Calculated properties

* Pb5S4Se (C2/m), neutral Li interstitial, 30-atom cell, from the pure elements: PBE (remark: doubtful: it includes the strain energy of another functional's geometry) E_form 0.07 eV
* ordered Hf0.5Ti0.5O2 (I41/amd), (110) surface plane, slab thickness = 9.5 Å: PBEsol surface energy per unit area 0.98 J m⁻²
* MnO2 (P42nm), P substituting for O, 1 in 24: r²SCAN net spin magnetisation per cell 3 μB, largest on-site spin moment 3.135 μB
* WMoS2Se2 (Cm), sheet, 1 layer: r2SCAN+D3(BJ) energy of cleavage 0.47 J m⁻²